First-principles data

MoReO6 in #123, +1% (001) biaxial strain; PBEsol; V/N: 14 Å3/atom